Calculated properties

hydrogenated amorphous carbon (a-C:H) with 36% H (modelled as C96H54), one H2O molecule, at one cell's lowest site, centred 2.59 Å from the nearest atom of the undisturbed glass, closest contact H to H 2.25 Å; PBE0-D3(BJ) on r²SCAN+rVV10 geometries (remark: not checked against measurements; the glass is a bond-switching model; for the intact gas, which may also react with the glass); solution energy E$_{sol}$ (gas-phase reference, negative = bound): -0.47 eV
Nb$_{2}$C (diniobium carbide) in Pnma; rev-vdW-DF2; energy of a P$\bar{3}$m1 polymorph relative to this structure: 0.016 eV/atom
MoN (molybdenum mononitride) in Pnma, diffusion of interstitial Ru, axes b < c < a; r2SCAN; Bader atomic charge of ruthenium in the transition-state configuration: -0.01 e; magnetic moment of Ru at the transition state: 0.0 Bohr magnetons; relaxation volume at the saddle point: 22.8 Å^3; minimum Ru-N distance at the transition state: 1.83 Å; minimum Ru-Mo distance at the transition state: 2.21 Å
4H-SiC in P63mc, vacancy of Si next to interstitial F, 4H polytype, charge -2, spin 1/2, on the quasi-cubic site of Si, about Cs symmetry, nucleus: Si with 4 C at 1.82 to 1.90 Å, 1.82 Å from the atom with the most spin, mean of 2 alike; HSE06 (remark: the isotropic part lacks core polarization); A$_{iso}$(²⁹Si): 32.4 MHz; silicon-29 dipolar hyperfine coupling constant (A∥ − A$_{iso}$)/2: 0.61 MHz
initially clean (10$\bar{1}$0) facet of wurtzite-phase ZnO with HCl adsorbed to an areal density of 8.9 × 10¹⁴ cm⁻², reaction HCl(g) → HCl(surface, split or whole), 1.34 nm² cell; RPA@PBEsol//r²SCAN+rVV10 (remark: not checked against measurements; a rebuilt layer, which a real surface needn't reach); cumulative average reaction energy up to this coverage, starting from zero: -1.57 eV
amorphous Ta2O5 with 4.7 OH per nm², tetrakis(dimethylamido)hafnium adsorbed on a full inhibitor layer of butylphosphonic acid (bound by BuPO3H2 + OH* → PC4H10O3* + H2O; 4.7 per nm²), less one molecule per cell,, 1.27 nm² cell; transition-state theory on r²SCAN+rVV10 (remark: not checked against measurements; one patch of a glass that a learned potential made; the reference layer relaxed to a lower form; the slab has a lower form; with estimated vibrations); Arrhenius activation energy E$_{a}$,des for desorption of the intact molecule, T = 250 °C: 0.79 eV; lg(A/s⁻¹) for desorption of the undissociated molecule, T = 250 °C: 19.1; log10 of the rate coefficient for molecular desorption in s⁻¹ at 150 °C: 9.7; log10 of the rate coefficient for molecular desorption in s⁻¹ at 250 °C: 11.5; log10 of the rate coefficient for molecular desorption in s⁻¹ at 350 °C: 12.7
rutile TiO2, (110) film strained 50% of the way to the lattice of WO2, space group Imma, the ideal rutile cell's axes a ≤ b; LDA (remark: not checked against measurements); lattice parameter a: 4.643 Å; cell parameter along the b axis: 4.643 Å; cell length c: 2.837 Å; formula unit volume V$_{fu}$: 30.57 Å^3; maximum lattice angle deviation from 90°: 1.6 degrees
bond scission in SiH$_{2}$Cl$_{2}$* yielding SiHCl$_{2}$* + H* on Si-terminated CoSi$_{2}$(111) after adsorption of an additional 16.1 Si atoms nm⁻², 1.12 nm² cell; r²SCAN+rVV10//rev-vdW-DF2 (remark: the same calculation in rev-vdW-DF2 missed its lab check on clean surfaces' barriers); forward activation barrier from the adsorbed reactant: 0.57 eV; reverse activation energy relative to the separately adsorbed products: 1.60 eV; apparent activation barrier, referenced to the gas-phase reactant: 0.23 eV
V-doped polar orthorhombic (Pca2_1) HfO$_{2}$ with V on 12.5% of the cation sites and compensating vacancies on 3.12% of the cation sites, stress-free, one quasi-random Hf27V4O64 cell; HSE06 (remark: not checked against measurements); calculated VBM–CBM gap (counting any defect levels): 3.71 eV
gas-phase dissociative electron attachment e⁻ + PCl2(NEtMe) → PCl(NEtMe)⁻ + Cl; PBE0-D3(BJ)//ωB97X-D3(BJ) (remark: not checked against measurements); thermochemical threshold E$_{th}$(0 K): 2.35 eV
Ir (iridium) in Fm$\bar{3}$m, isolated [111] wire in vacuum, 0.57 nm in diameter,, 12 atoms per repeat, 300 K, current along the wire; RPBE on rescaled r²SCAN geometries (remark: not checked against measurements; functionals differ widely on its moments; very sensitive to the Fermi level); ballistic conductance G with a rigid -0.2 eV shift of the Fermi level: 2.20 G₀; ballistic conductance G with a rigid -0.1 eV shift of the Fermi level: 1.51 G₀; ballistic conductance G with a rigid +0.1 eV shift of the Fermi level: 3.04 G₀; ballistic conductance G with a rigid +0.2 eV shift of the Fermi level: 3.88 G₀
(10$\bar{1}$0) 180° domain wall in wurtzite Al$_{0.667}$Zn$_{0.167}$Hf$_{0.167}$N, the zigzag inversion boundary IDB*, one random arrangement of 216 sites; LDA on r²SCAN+rVV10 geometries (remark: not checked against measurements); domain-wall energy: 191 mJ/m²; mean areal energy barrier for flat-wall motion over one step: 307 mJ/m²
TlCu$_{4}$Se$_{3}$ in P4/mmm, r2SCAN structure; PBEsol + Boltzmann transport with a constant mean free path (remark: the same calculation in r2SCAN missed its lab check; the mean Hall coefficient's sign depends on the scattering that is assumed; so anisotropic that a polycrystal's value can lie far from the mean); ordinary Hall effect (OHE) coefficient in a weak a-axis magnetic field at 295 K (negative for electrons): 2.39 ×10⁻¹⁰ m³/C; ordinary weak-field Hall coefficient at 295 K with the field along the c axis (negative for electron-like carriers): 8.45 ×10⁻¹⁰ m³/C; orientation-averaged normal Hall coefficient at 295 K (low field, negative for n-type conduction): 4.41 ×10⁻¹⁰ m³/C
the reactant complex of the gas-phase abstraction MoBr4 + H → MoBr3 + HBr, quartet; r²SCAN-D4//ωB97X-D3(BJ) (remark: not checked against measurements); relative enthalpy ΔH at 298 K (isolated reactants taken as zero): -40.4 kJ/mol
gas-phase reaction SnMe3Cl → SnMe2Cl + Me; r²SCAN-D4//PBE0-D3(BJ); bond dissociation energy at 298 K (as an enthalpy): 261.8 kJ/mol
gas-phase silylation Ni(acac)2 + SiH4 → Ni(SiH3)(acac) + Hacac, Hacac: acetylacetone (enol), acac: acetylacetonate; PW6B95-D3(BJ)//ωB97X-D3(BJ) (ωB97X-V for some structures) (remark: not checked against measurements; the saddle lies below the separated products; a ground state's spin is unsure); activation enthalpy ΔH‡ at 298 K for the triplet pathway from isolated reactants: 139.9 kJ/mol